tetragonal LaPd4Ge2 (P42/mnm, tetragonal), Al_Ge, sublattice concentration 1/8 by r²SCAN+SOC → density of electronic states g(E) within roughly 0.4 eV on either side of the Fermi level 0.514 states/eV per atom
μ-Ta6Fe7 by PET-OMat-S (machine-learned potential) → E_f -0.2 eV atom⁻¹
tetragonal La2BiO2 (I4/mmm, tetragonal), Sn_Bi, sublattice concentration 1/5 by PBEsol → density of electronic states g(E) within roughly 0.4 eV on either side of the Fermi level 0.210 states/eV per atom
orthorhombic BaCu4Se3 (Cmcm, orthorhombic) by r2SCAN → a 4.098 Å, unit cell dimension b 15.12 Å, cell length c 10.34 Å
WCo3 (Pmmn) by PBEsol+DMFT → largest screened d-shell local moment in the paramagnetic phase 0.376 μ_B, highest instantaneous on-site magnetic moment of the d electrons 1.481 μ_B, mass enhancement m*/m 1.562
rhombohedral Rh3Ga2Al2 (R-3m, rhombohedral), Pb_Al, sublattice concentration 1/8 by r2SCAN → substitution energy 2.7 eV
orthorhombic Ti3AlC (Cmcm, orthorhombic), N_C, sublattice concentration 1/6 by r²SCAN+D3(BJ)-ATM → density of electronic states g(E) within roughly 0.4 eV on either side of the Fermi level 0.615 states/eV per atom
In2GaSb3 (C2/m) by HISS → calculated VBM–CBM gap 0.0 eV
tetragonal CoNi2Cu (100) surface (I4/mmm, tetragonal), 5.2 Å thin film by WC → total magnetic moment per atom 0.8 μB per atom
tetragonal Sr2TiO3F2 (100) surface (P4/nmm, tetragonal), 3.8 Å thin film by HSE12s → electron affinity (EA) 1.5 eV
tetragonal HfTiNbPd (110) surface (P4mm, tetragonal), 6.9 Å thin film by r2SCAN → electron work function 4.2 eV
trigonal NaLi2LaP2 (P-3m1, trigonal) by HISS → mean atomic volume 19 Å³/atom
clinopyroxene CaFeGe2O6 by MACE-MPA-0 (machine-learned potential) → mean atomic volume 13 Å³/atom
monoclinic Rb3LuF6 (C2/m, monoclinic), O_F (3-fold site), sublattice concentration 1/18 by HSE06 → a 11.43 Å, unit cell dimension b 6.650 Å, cell length c 6.712 Å, ⟨dNN⟩ at the dopant site 2.255 Å, change in average atomic volume 0.440 %
face-centered cubic Pd by OFR2 → density of electronic states g(E) within roughly 0.4 eV on either side of the Fermi level 1.794 states/eV per atom
Ti4Co7Ge6 (Im-3m) by LDA (remark: doubtful: the average over energy may be far from the value at the Fermi level itself, and can even change the other way) → density of electronic states g(E) within roughly 0.4 eV on either side of the Fermi level 0.785 states/eV per atom